Simulation summary

According to HSE06-D3(BJ)//r2SCAN+rVV10, the etch step (*O)SiF3 + HF(g) + H2O(g) → *OH + H2O(g) + SiF4(g) (HF breaking the last Si-O back bond, with H2O as the proton's relay; once the site has reacted with 1 HF) on α-quartz SiO$_{2}$(0001) slab terminated with 9.7 fluorine atoms per nm² (1.44 nm² supercell) (remark: r2SCAN+rVV10 missed its lab check on barriers; a higher saddle may lie on the way; the saddle covers only a later part of the step) has an E$_{a}$ (from the adsorbed state) of 1.09 eV, a transition-state energy relative to the separated reactants of 0.37 eV and an overall barrier height (greatest energy of any state above any preceding one, desorption steps included) of 1.09 eV.
At the RPBE//r2SCAN+rVV10 level, the reaction GeH2* → Ge* + H2(g) (elimination from an adsorbed fragment; the group's H leaves with one of its own H atoms) bridging neighbouring atoms of two dimers in one row (Ge and Ge) on otherwise adsorbate-free Si(001)-(2×1) capped by one monolayer of Ge (surface cell area 2.36 nm²) (remark: not checked against measurements; other bonds change too; the surface rearranged as it relaxed) shows an activation energy of 1.05 eV and a backward barrier from the adsorbed products of 1.11 eV.
At the r2SCAN+rVV10 level, the reaction BH2* → BH* + H* (decomposition of an adsorbed fragment; the group's H moves to a surface Si atom that is three or more bonds from its site, and its B atom bonds to a surface Si atom that is two bonds from its site) at the two atoms of one dimer (Si-BH2 and Si-H) on otherwise clean silicon(001)-2×1, strained by −3.0% in-plane (surface cell area 2.22 nm²) (remark: this method missed its lab check on barriers; a state with two lone dangling bonds may have a lower, spin-polarized form; the surface rearranged as it relaxed) shows an activation energy of 1.82 eV and a barrier for the reverse reaction of 2.30 eV.
According to rev-vdW-DF2//r2SCAN+rVV10, the reaction HfCl4 → HfCl3* + Cl* on a-HfO$_{2}$ (6.7 OH/nm²) (1.19 nm² surface unit cell) (remark: r2SCAN+rVV10 missed its lab check on barriers; one patch of a glass that a learned potential made) has an activation barrier relative to the adsorbed state of 0.60 eV and a transition-state energy relative to the separated reactants of -1.76 eV.